Q: What does r2SCAN+rVV10 give for C₄H₁₄Al₂N₂O₁₀P₂ (space group P2₁/c, monoclinic)?
A: The electron mass (at 5° from c) is 0.60 m_e, the electron mass (along b) is 0.70 m_e and the electron mass (at 5° from the normal to the bc plane) is 1.0 m_e.